We ran r²SCAN on Ca2Au6Ge3 (P-62m) and found that its reflectance dip wavelength is 410 nm and its reflectivity at the dip is 41 %.
We ran r²SCAN on Sc2Mg2Ag2CdTl (P-4m2) and found that its reflectance dip wavelength is 540 nm and its reflectivity at the dip is 36 %.
When LaAuSi (Immm) is calculated with r²SCAN, the reflectance dip wavelength is 600 nm and the reflectivity at the dip is 43 %.
When LiPaIr (P4/nmm) is calculated with r²SCAN, the reflectance dip wavelength is 580 nm and the reflectivity at the dip is 42 %.